1. Ba2LaNbO6 [C2/m, monoclinic], +3% uniaxial strain parallel to [001]: PET-OMAD-S (machine-learned potential) elastic strain energy 6.318 meV atom⁻¹, σ_uniaxial (tensile > 0) 4.190 GPa
2. LiAg3O2 [Ibam, orthorhombic], +2.25% biaxial strain parallel to (001), zero out-of-plane strain: PBEsol elastic strain energy 6.403 meV atom⁻¹, mean biaxial stress (tension positive) 3.499 GPa
3. Sn5S3Se7 [P3m1], -3% biaxial strain in the (0001) plane: rev-vdW-DF2 elastic strain energy 18.42 meV atom⁻¹, mean biaxial stress (tension positive) -4.049 GPa
4. SrHfO3 (strontium hafnate) [Imma, orthorhombic], (001) in-plane biaxial strain of +1.5%: PET-MAD-S 1.6 (machine-learned potential) elastic strain energy 5.598 meV atom⁻¹, mean biaxial stress (tension positive) 4.301 GPa
5. CuPt-ordered In0.5Al0.5P [R3m, rhombohedral], +2.25% uniaxial strain parallel to [11-20]: PBE elastic strain energy 3.590 meV atom⁻¹, σ_uniaxial (tensile > 0) 2.164 GPa
6. SnPbZrNbO6 [Imm2, orthorhombic], +1.5% uniaxial strain parallel to [100]: SevenNet-l3i5 (machine-learned potential) elastic strain energy 1.191 meV atom⁻¹, σ_uniaxial (tensile > 0) 1.754 GPa
7. ordered Ga0.625Al0.375N [P3m1, trigonal], +1% axial strain along [1-100] at fixed cross-section: PET-MAD-S 1.6 (machine-learned potential) elastic strain energy 1.287 meV atom⁻¹, σ_uniaxial (tensile > 0) 3.642 GPa
8. Be4ReGa [F-43m, cubic], +2% uniaxial strain parallel to [111]: SevenNet-l3i5 (machine-learned potential) elastic strain energy -1.663 meV atom⁻¹, σ_uniaxial (tensile > 0) -0.499 GPa
9. LiScSTe [Pmm2, orthorhombic], (001) in-plane biaxial strain of -1%: revTPSS elastic strain energy 2.041 meV atom⁻¹, mean biaxial stress (tension positive) -1.295 GPa
10. TaNb2VC2 [Cm, monoclinic], +2.4% uniaxial strain parallel to [100]: MACE-MPA-0 (machine-learned potential) elastic strain energy 3.836 meV atom⁻¹, σ_uniaxial (tensile > 0) 4.065 GPa
11. TiAs (titanium arsenide) [P6_3/mmc, hexagonal], +4.5% [1-100]/[11-20] shear strain: PET-MAD-S 1.6 (machine-learned potential) elastic strain energy 7.399 meV atom⁻¹, shear stress τ 3.065 GPa
12. ScGa3Al2N6 [Cm, monoclinic], -0.75% uniaxial strain parallel to [100]: PBE elastic strain energy 0.495 meV atom⁻¹, σ_uniaxial (tensile > 0) -1.683 GPa